Computed values

With r²SCAN+rVV10, we obtain for V_O near the interface of amorphous HfO2 deposited on monolayer WSe2 (2.0 Å into the amorphous HfO2 from interface 2, at a site bonded to 3 Hf) (remark: one site in one model; one charge is only metastable; the defect moves or rebonds away from this site; the same calculation in HSE06 missed its lab check) a transition level above valence band of monolayer WSe2 (+1/0) of -0.58 eV.